Calculated properties

Sc7Pd2Te2 (Imm2) by DFT (r2SCAN) -> ρ 5.25 g/cm³, signed distance to the hull of all other phases (positive above) 10 meV atom⁻¹, atomisation energy per atom 4.57 eV per atom, density of states at the Fermi energy 0.83 per eV per atom